Computed values

Within DD-PBE0 on HSE06 geometries, a Ge-on-Zr substitution adjacent to a La-on-Zr substitution in m-ZrO2 (charge 0, spin 1/2, about C1 symmetry, nucleus: La with 7 O at 2.24 to 2.52 Å, part of the defect, 4.46 Å from the atom with the most spin) (remark: a lower, rearranged state exists) is found to have a site spin magnetisation (Voronoi-cell integration) of 0.009 electrons.

An O atom (bonded to 2 Ga and 1 Zn; 3.17 Å from the defect) at interstitial H (charge -1; as a hydroxyl; nearest metals Zn at 2.2 Å, Ga at 2.6 Å, Ga at 2.7 Å, Ga at 2.8 Å and Ga at 2.9 Å) in amorphous Ga-Zn mixed oxide with a molar Ga-to-Zn ratio of 5:1 was studied in LAK on r2SCAN geometries (remark: such values missed their lab check; a learned potential made the glass; metals trap two of the electrons; includes a lasting rearrangement of the glass), where its C_Q (e²qQ/h) of ¹⁷O equals 5.64 MHz.

An O atom (bonded to 3 In; 3.00 Å from the defect) at an O vacancy (charge +2; the missing O was bonded to 4 In; nearest metals In at 2.4 Å, In at 2.4 Å, In at 2.6 Å, In at 2.7 Å and In at 3.6 Å) in amorphous In-Zn mixed oxide with a molar In-to-Zn ratio of 5:1 was studied in LAK on r2SCAN geometries (remark: such values missed their lab check; a learned potential made the glass), where its C_Q (e²qQ/h) of ¹⁷O equals 3.94 MHz.

Within r2SCAN meta-GGA, a Si-on-Ga substitution adjacent to a native O interstitial in monoclinic Ga2O3 (charge -1, at a 4-fold site of Ga, C1 symmetry, local vibrational mode: the highest of 3) (remark: its lab check passed, but had no case like this; the structure may be metastable in r2SCAN) is found to have a Δω_harm (²⁸Si→³⁰Si at defect Si) of -1.9 cm-1, a Δω_harm (¹⁶O → ¹⁸O at the defect O) of -12.4 cm-1 and a change in harmonic vibrational frequency on ¹⁸O labelling of one ¹⁶O lying 1.71 Å from the Si of the defect of -24.9 cm-1.

The band of the C-C stretch of CH bonded to two C and Ru (mixed with the bend of CH bonded to two C and two Ru; the 4th highest in wavenumber of 4 such; one mode per cell) at the reacting site after the step RuCp2 → C10H9Ru* + H* (RuCp2 dissociates at a C-H bond of a ring) on bare Ru(0001) (1.0 nm² cell) was studied in rev-vdW-DF2 (remark: not checked against measurements; the product may have lower forms), where its IR intensity per cell from the dynamic dipole normal to the surface equals 1.0 km/mol.

AlH2(acetylacetonate) adsorbed on Al-terminated NiAl(100) (acac: acetylacetonate) was studied in r2SCAN+rVV10//rev-vdW-DF2 (remark: the same calculation in rev-vdW-DF2 missed its lab check on binding energies; a bond is so stretched that an adsorbate may be little more than its pieces), where its adsorption free energy in the harmonic approximation at 200 °C and 10 Pa equals -2.50 eV, its adsorption free energy in the harmonic approximation at 300 °C and 10 Pa equals -2.17 eV and its adsorption free energy in the harmonic approximation at 400 °C and 10 Pa equals -1.85 eV.

An In-on-Hf substitution adjacent to H in an interstitial position in m-HfO2 (spin magnetic moments of 0 and 1 μB in charge states 0 and -1, respectively) was studied in DD-r2SCAN (remark: one charge is never the lowest (negative U); the host also self-traps holes; such values missed their lab check), where its emission FWHM at 0 K for hole capture in charge state -1 equals 0.55 eV.

A Zn atom (bonded to 4 O; to 3 O without the defect; 2.59 Å from the defect) at an O vacancy with one H 2.1 Å away (charge +1; as H on metal; the missing O was bonded to 3 Ga; the metals nearest to the vacant site are Ga at 1.9 Å, Ga at 2.2 Å, Ga at 2.4 Å, Zn at 2.6 Å and Zn at 2.7 Å) in amorphous Ga-Zn mixed oxide with a molar Ga-to-Zn ratio of 1:2 was studied in r2SCAN meta-GGA (remark: such values missed their lab check; a learned potential made the glass), where its electric quadrupole interaction constant C_Q(⁶⁷Zn) equals 34.7 MHz and its quadrupolar asymmetry equals 0.34.

Within ωB97M-V//r2SCAN+rVV10 with a CCSD(T) cluster correction, the reaction GeH2* → Ge* + H2(g) (elimination from an adsorbed fragment; the group's H leaves with one of its own H atoms) bridging neighbouring atoms of two dimers in one row (Ge and Ge) on 2×1-reconstructed Ge(001), otherwise H-terminated (2.56 nm² supercell) (remark: not checked against measurements) is found to have a ΔE_rxn (separated products) of 0.57 eV, an energy change of reaction up to the adsorbed products of 0.55 eV and an E_des (product) of 0.02 eV.

the aqueous cleavage of the Si-Si bond of SiF3-SiH2OH (a cluster model of silicon) by water (3 further explicit waters, in pure water, associative path) was studied in ωB97M-V/SMD//B3LYP-D4 (remark: this method missed its lab check), where its ΔG of the reactant complex vs. separated reactants (25 °C) equals 13.5 kJ/mol, its Gibbs free energy of the first transition state (Si-O bond formation and H transfer) relative to the separated reactants at 25 °C equals 35.7 kJ/mol, its Gibbs free energy at 25 °C of adduct intermediate Int1 referenced to the infinitely separated reactants equals 8.3 kJ/mol, its G_rel of the second TS (Si–Si bond rupture, 25 °C, zero at the isolated reactants) equals 83.5 kJ/mol, its free energy of intermediate 2, with the bond cleaved and a new group on the centre, relative to the isolated reactants at 25 °C equals 62.5 kJ/mol and its G(TS3, 2 H transfers) − ΣG(isolated reactants) at 25 °C equals 82.4 kJ/mol.

rock salt AlN with Be on 25% of the cation sites and Ge on 25% of the cation sites (stress-free, one quasi-random Al24Be12Ge12N48 cell) was studied in HSE06 on r2SCAN+rVV10 geometries (remark: the same calculation in r2SCAN+rVV10 missed its lab check), where its energy relative to the wurtzite phase equals 596.8 meV per formula unit.

A Ga atom (bonded to 4 O; 2.96 Å from the defect) at an O vacancy (charge +2; the missing O was bonded to 2 In and 1 Ga; nearest metals In at 1.4 Å, In at 2.5 Å, Zn at 2.9 Å, Ga at 3.0 Å and Zn at 3.3 Å) in amorphous 5:1:3 indium-gallium-zinc oxide was studied in r2SCAN meta-GGA (remark: such values missed their lab check; a learned potential made the glass; includes a lasting rearrangement of the glass; the sign means little, as η is near 1), where its C_Q(⁷¹Ga) equals 10.0 MHz and its quadrupolar asymmetry equals 0.96.

Within PBEsol on HSE06 geometries, a Sc-on-Si substitution adjacent to F in an interstitial position in 4H-SiC in P63mc (4H polytype, charge +1, spin 1/2, on the quasi-cubic site of Si, about Cs symmetry, nucleus: Sc with 1 F at 1.88 Å, 4 C at 2.06 to 2.20 Å and 3 Si at 2.60 Å, part of the defect, 2.17 Å from the atom with the most spin) (remark: not checked against measurements) is found to have a ⁴⁵Sc quadrupolar coupling constant CQ of -21.0 MHz.

The band of the wag of BH2 bonded to two Si (mixed with the antisymmetric Si-B stretch of BH2 bonded to two Si; one mode per cell) at the reacting site after the step BH3(g) + H* → BH2* + H2(g) (at a surface Si atom) on H/Si(001)-(2×1) (2.4 nm² surface cell) was studied in r2SCAN+rVV10 (remark: not checked against measurements; other bonds also changed, which the equation doesn't show; the product may have lower forms), where its IR intensity per cell from the dynamic dipole normal to the surface equals 8.5 km/mol.

Within r2SCAN+rVV10//rev-vdW-DF2, the reaction Cu(hfac)2(g) + 8 HCHO(g) → Cu(s) + 3 C2H2(g) + 12 CO(g) + 12 HF(g) (hfac: hexafluoroacetylacetonate) (remark: this method missed its lab check, putting depositions too far uphill) is found to have a ΔE_rxn (electronic) of 8.78 eV, a reaction free energy ΔG(T = 200 °C, pi = 1 bar for each gas) of -5.44 eV, a reaction free energy ΔG(T = 300 °C, pi = 1 bar for each gas) of -8.18 eV and a reaction free energy ΔG(T = 400 °C, pi = 1 bar for each gas) of -10.93 eV.

Within DD-RSH-CAM, a Si-on-O substitution in rutile GeO2 (remark: a further charge may be stable) is found to have a highest stable defect charge state of 6 e.

The reaction C3H8(g) → CH(CH3)2* + H* (dissociative adsorption; CH(CH3)2 goes to the In adatom and H to the In rest atom) at an adatom and the nearest rest atom (bare In and bare In) on In-adatom-stabilized clean InN(0001)-(2×2) surface (1.30 nm² supercell) was studied in rev-vdW-DF2//r2SCAN+rVV10 (remark: r2SCAN+rVV10 missed its lab check on barriers; the path was followed in a higher electronic state), where its reverse activation energy equals 1.32 eV.

Within HSE06 hybrid DFT, a C-on-O substitution in bixbyite In2O3 in Ia-3 (charge +3, spin 1/2, about C1 symmetry, nucleus: C with 2 O at 1.28 Å and 1 In at 2.12 Å, part of the defect, 2.12 Å from the atom with the most spin) (remark: this charge is never the stable one) is found to have a ¹³C isotropic hyperfine parameter a_iso of 108 MHz, a dipolar ¹³C hyperfine coupling constant T (A∥ = a_iso + 2T) of 7.39 MHz, a site spin magnetisation (Voronoi-cell integration) of 0.068 electrons, an atomic s spin population ρs (PAW sphere) of 0.015 electrons and an atomic p spin population ρp (PAW sphere) of 0.034 electrons.

Within rev-vdW-DF2, the reaction Si2Cl6* → 2 SiCl3* on Si-terminated tetragonal MoSi2(112) precovered with 12.1 F per nm² (1.24 nm² cell) (remark: this method missed its lab check on clean surfaces' barriers; the surface itself rearranges; may include a further rebuilding of the surface; the clean surface's value is doubtful; only an estimate, as no saddle converged; it binds differently on the clean surface) is found to have a transition-state destabilisation relative to the clean surface, both energies referenced to the gas (positive = less stable) of 2.35 eV.

the transition state of the aqueous hydrolytic cleavage of Zr-O in ZrF3-OZr(OH)3 (ZrO2 model cluster) (3 further explicit waters, in pure water, hydrolysis; at this point: Zr-O breaks) was studied in ωB97M-V/SMD//B3LYP-D4, where its bond order (Wiberg) of the Zr–O linkage to the departing fragment equals 0.05.

A free-standing 0.9 nm thick (100) film of cubic HfN in Fm-3m (4-monolayer film, J ∥ [001], 300 K) was studied in PBEsol + non-self-consistent spin-orbit coupling on rescaled r2SCAN geometries (remark: not checked against measurements), where its Sharvin conductance per unit width equals 10.7 G₀/nm, its Sharvin conductance per unit area equals 0.925 ×10¹⁵ S/m², its ratio of ballistic conductance per cross-sectional area to that of the bulk equals 0.881 and its CRTA conductivity divided by the bulk value at identical τ equals 0.736.

ZrO2 (polar orthorhombic Pca2₁) doped with Ho on 18.8% of the cation sublattice and charge-balanced by vacancies on 4.69% of O sites (zero stress, single Zr26Ho6O61 SQS, single domain, axis 1 ∥ long axis, axis 3 ∥ P (fluorite reference)) was studied in r2SCAN+rVV10 (remark: not checked against measurements; the polar phase is strongly distorted; a more distorted form of the stress-free polar phase is lower), where its stiffness matrix element C44 equals 64 GPa, its stiffness matrix element C55 equals 55 GPa and its stiffness matrix element C66 equals 74 GPa.

Within r2SCAN meta-GGA, the (100) face of cubic BN in F-43m (topmost B atom on the B-terminated side of a relaxed 18.0 Å thick (1×1) slab, other side N-terminated, cleaved between planes 0.90 Å apart) (remark: may depend on the slab's thickness) is found to have an out-of-plane displacement Δz from the bulk site (positive outward) of -0.05 angstrom, a magnitude of the lateral shift from the unrelaxed bulk position of 0.00 angstrom, a q_Bader of 1.26 e, a d_min(B-N) of 1.531 angstrom and a site-resolved magnetic moment of 0.22 Bohr magnetons.

Within DFT (PBEsol), B at the Ir/TaN coincidence phase boundary, (111) plane of Ir against the N-terminated (0001) plane of WC-type TaN (area per solute 1.02 nm², supercell with 16:13 surface cells, rotation angle 13.9°, in-plane strains in TaN of 2.7% and 2.7%) (remark: not checked against measurements; an idealized interface, with no sites tried inside the TaN) is found to have a segregation energy at the most stable site, relative to an interstitial site in bulk Ir (negative = favorable segregation) of -1.65 eV.

Within HSE06 hybrid DFT, As on Ga's site next to a vacancy of Ga in zinc-blende GaAs in F-43m (net spin 0 μB at charge -1 and 1 μB at charge -2) (remark: such values missed their lab check) is found to have a structural relaxation energy of the q = -1 state from the atomic positions of the q = -2 state of 0.16 eV, a dimensionless Huang–Rhys coupling constant S for the defect relaxing in charge state -1 from its charge -2 geometry of 9.2, an effective phonon energy ħΩ in charge state -1, along the -1/-2 configuration coordinate of 17 meV, a structural relaxation energy of the q = -2 state from the atomic positions of the q = -1 state of 0.15 eV, a dimensionless Huang–Rhys coupling constant S for the defect relaxing in charge state -2 from its charge -1 geometry of 9.1 and an effective phonon energy ħΩ in charge state -2, along the -1/-2 configuration coordinate of 16 meV.

Within r2SCAN on r2SCAN+rVV10 geometries, the reaction Hf-O + HBr → Hf-Br + H-O of one molecule with one Hf-O bond in HfSiO4 in non-crystalline form (for a single typical 2.11 Å bond, target Hf 6-fold coordinated by O, leaving O attached to 1 Si and 2 Hf at 92° and 135° to the bond) (remark: the same calculation in r2SCAN+rVV10 missed its lab check on reaction energies; a learned potential made the glass; other bonds change too; the search is unsure in glasses with a metal; the attacked bond doesn't fully break) is found to have a ΔrE relative to the infinitely separated molecule and glass, negative if exoergic of 1.55 eV.

Within rev-vdW-DF2, the reaction Rh(C2H4)2(acac)* → Rh(C2H4)(acac)* + C2H4* on Rh(211) precovered with 7.9 NH per nm² (1.78 nm² cell, acac: acetylacetonate) (remark: this method missed its lab check on clean surfaces' barriers; a lower path, on which other bonds change too, may exist) is found to have an activation energy from the adsorbed reactant of 1.81 eV and an apparent activation energy relative to the gas-phase reactant of 0.56 eV.

Within LC-ωPBE-D3(BJ)/SMD//B3LYP-D4, H3PO4-promoted aqueous Ge-Ge hydrolysis in germanium modeled as the GeH(OH)2-GeH3 cluster (3 extra explicit H2O, [etchant] = 1 M, direct route, no adduct) (remark: this method missed its lab check; ωB97M-V's barriers for Ge and SiGe are far above those from measured etch rates) is found to have a Gibbs free energy barrier at 25 °C (largest rise from the reactants or any preceding minimum) of 164.4 kJ/mol and a log10 of the per-bond transition state theory rate in s⁻¹ at 25 °C in 1 M etchant of -16.0.

Within RPBE//rev-vdW-DF2, (CH3)2NNH2(ads) → CH3N(CH2)NH2(ads) + H(ads) on Mo(110) at a F precoverage of 10.7 nm⁻² (supercell area of 1.12 nm²) (remark: the layer has a lower arrangement that the search missed; the barrier may be too high, as the path starts above the reactants' lowest state; the layer rearranges into a higher form than its reference, and a lower one may exist) is found to have a transition-state destabilisation relative to the clean surface, both energies referenced to the gas (positive = less stable) of 0.10 eV.

Within r2SCAN meta-GGA, an O atom (bonded to 3 Ga; 2.87 Å from the defect) at interstitial H (charge +1; as a hydroxyl; nearest metals Ga at 2.4 Å, In at 2.6 Å, Ga at 2.7 Å, Zn at 2.9 Å and Ga at 3.2 Å) in amorphous 1:3:2 indium-gallium-zinc oxide (remark: such values missed their lab check; a learned potential made the glass) is found to have a C_Q (e²qQ/h) of ¹⁷O of 5.59 MHz and a quadrupolar asymmetry of 0.33.

the reaction Ir(EtCp)(chd)* → Ir(EtCp)* + chd* on Ir(211) precovered with 7.7 CO per nm² (1.82 nm² cell, chd: 1,3-cyclohexadiene) was studied in RPBE//rev-vdW-DF2 (remark: an adsorbate's ring lies on the surface, and has nearly left its metal; the barrier may be far too high, as the path may not begin at the reactant's lowest pose; the saddle has no imaginary mode on a rigid slab; the reactant is unbound in this method, so this means little), where its activation energy from the adsorbed reactant equals 0.90 eV.

Within B3LYP-D4/C-PCM with 12 explicit outer waters, [WO2(C7H4O3)(OH)(H2O)]- (solvent: water) (octahedral, singlet, ligand bound by 1 carboxyl O and 1 phenolic O; ligand, in any protonation state: salicylate) is found to have a number of hydrogen bonds donated to the solute by outer-shell water molecules of 5.